β-Si3N4(10-10) with 4.5 NH2 and 4.5 NH per nm², etch step (*N)3SiF + HF(g) + NH3(g) → (*N)2SiF2 + *NH + NH3(g) (HF breaking the Si-N back bond, with NH3 as the proton's relay), 1.32 nm² cell by transition-state theory on HSE06-D3(BJ)//r2SCAN+rVV10 (remark: r2SCAN+rVV10 missed its lab check on barriers) => log₁₀ of the surface reaction rate constant k (s⁻¹) from the adsorbed state at 25 °C -10.7, log₁₀ of the surface reaction rate constant k (s⁻¹) from the adsorbed state at 250 °C -1.0, log₁₀ of the surface reaction rate constant k (s⁻¹) from the adsorbed state at 600 °C 4.2